When TbNiAl$_{2}$ (Cmcm) is calculated with PBEsol, the bulk modulus B is 97 GPa.

We ran r2SCAN on ScZr$_{4}$Os$_{5}$ (C2/m) and found that its bulk modulus B is 212 GPa.

When ThRu$_{4}$B$_{4}$ (I4$_{1}$/acd) is calculated with r2SCAN, the bulk modulus B is 265 GPa.

We ran r2SCAN on Cu$_{2}$AsPS$_{2}$ (P3$_{1}$) and found that its bulk modulus B is 84 GPa.

When LiVMoN$_{3}$ (P6$_{3}$mc) is calculated with r2SCAN, the bulk modulus B is 205 GPa.

We ran r2SCAN on In$_{3}$TaO$_{6}$ (P312) and found that its bulk modulus B is 100 GPa.

We ran r2SCAN on Cu$_{3}$Ag$_{6}$Zn$_{2}$Si$_{2}$ (I$\bar{4}$3m) and found that its bulk modulus B is 101 GPa.

We ran r²SCAN+rVV10 on ordered Sn$_{0.5}$Si$_{0.5}$Se$_{2}$ (I$\bar{4}$2m) and found that its bulk modulus B is 27 GPa.

When TlLa$_{2}$NbMo$_{2}$O$_{12}$ (P$\bar{1}$) is calculated with r2SCAN, the bulk modulus B is 58 GPa.

We ran r²SCAN+rVV10 on LiSc2Al5 (I4/mmm) and found that its bulk modulus B is 81 GPa.

When Hf$_{6}$NbN$_{7}$ (R3m) is calculated with r2SCAN, the bulk modulus B is 280 GPa.

We ran r2SCAN on YMgO$_{2}$F (R3m) and found that its bulk modulus B is 136 GPa.

When Rb3C6F2 (R-3m) is calculated with r2SCAN, the bulk modulus B is 62 GPa.

We ran LDA on SrMoO$_{3}$ (Pm$\bar{3}$m) and found that its bulk modulus B is 219 GPa.

We ran r2SCAN on Cd$_{2}$Si$_{3}$Se$_{4}$S$_{4}$ (P$\bar{4}$) and found that its bulk modulus B is 33 GPa.

We ran r2SCAN on MoO$_{3}$ (Pc) and found that its bulk modulus B is 34 GPa.

We ran PBEsol on Rh3Sn2Sb (P-62m) and found that its bulk modulus B is 146 GPa.

When Sc$_{4}$As$_{3}$Te (R$\bar{3}$m) is calculated with PBEsol, the bulk modulus B is 87 GPa.

We ran r²SCAN+U on RbNi$_{2}$CoO$_{6}$ (C2/m) and found that its bulk modulus B is 75 GPa.

When Lu$_{2}$W$_{3}$O$_{12}$ (Pm) is calculated with r2SCAN, the bulk modulus B is 18 GPa.

We ran r2SCAN on La$_{6}$YCd (Fm$\bar{3}$m) and found that its bulk modulus B is 31 GPa.

When Sc2Hf3BP3 (P63/mcm) is calculated with PBEsol, the bulk modulus B is 150 GPa.

We ran r²SCAN+rVV10 on IrAsS (Pbca) and found that its bulk modulus B is 185 GPa.

When BaGe$_{2}$P$_{2}$ (R$\bar{3}$m) is calculated with r2SCAN, the bulk modulus B is 47 GPa.

We ran r2SCAN on Hf$_{3}$TaC$_{2}$N$_{2}$ (R$\bar{3}$m) and found that its bulk modulus B is 282 GPa.

We ran r2SCAN on InS (Pnnm) and found that its bulk modulus B is 27 GPa.

We ran r2SCAN on Fe$_{9}$Sn (P4/m) and found that its bulk modulus B is 151 GPa.

When La$_{6}$Ni$_{6}$P$_{17}$ (I$\bar{4}$3m) is calculated with r2SCAN, the bulk modulus B is 106 GPa.

When Zr$_{2}$GaN (P6$_{3}$/mmc) is calculated with r2SCAN, the bulk modulus B is 156 GPa.

We ran r²SCAN+rVV10 on Hf$_{3}$Sn$_{5}$S$_{12}$ (Pm) and found that its bulk modulus B is 32 GPa.

When Cu$_{3}$Ga (Pm$\bar{3}$m) is calculated with r2SCAN, the bulk modulus B is 150 GPa.

When Mg$_{2}$SnAs$_{2}$ (P$\bar{3}$m1) is calculated with r²SCAN+rVV10, the bulk modulus B is 57 GPa.